DFT results

Fe6BP (C2) by r²SCAN => theoretical bandgap 0.00 eV
Fe-Pt-Cu compound FePt₃Cu₂ (Cmmm, No. 65) by r²SCAN => theoretical bandgap 0.00 eV
C₂₂H₁₆Cl₂N₆O₄ (P1̄, No. 2) by r²SCAN+rVV10 => theoretical bandgap 1.54 eV
Ca-Ag-In compound CaAg₄In₄ (I4/m, No. 87) by r²SCAN => theoretical bandgap 0.00 eV
K₃Sm₂ErS₆ (potassium samarium erbium sulfide) (C2/m, No. 12) by HSE06 (remark: 4f levels left out) => theoretical bandgap 3.17 eV
Cu₃AuS₂ (copper gold sulfide) (P1, No. 1) by HSE06 => theoretical bandgap 1.19 eV
AsIO₅ (Cc, No. 9) by HSE06 => theoretical bandgap 3.90 eV
zinc fluoride (ZnF₂) (Pbcn, No. 60) by HSE06 => theoretical bandgap 6.27 eV; vs expt.: ZnF2 (P42/mnm): band gap 7.0 eV
NaScP2O7 (P21/c) by HSE06 => theoretical bandgap 7.14 eV
Hg₂TlF (mercury thallium fluoride) (Pmmn, No. 59) by HSE06 => theoretical bandgap 0.21 eV
YClF₂ (Cmcm, No. 63) by HSE06 => theoretical bandgap 6.54 eV
Sm₂SiCl₂ (P3̄m1, No. 164) by HSE06 (remark: 4f levels left out) => theoretical bandgap 0.24 eV
Na₃Cr₂USe₆ (sodium chromium uranium selenide) (C2/m, No. 12) by r²SCAN => theoretical bandgap 0.00 eV
Ag-Au-Zn compound AgAu₃Zn₅ (P6₃/mcm, No. 193) by r²SCAN => theoretical bandgap 0.00 eV
Li₈As₂Se (Immm, No. 71) by r²SCAN => theoretical bandgap 1.66 eV
LaHgO₂Br (P2₁/m, No. 11) by HSE06 => theoretical bandgap 3.87 eV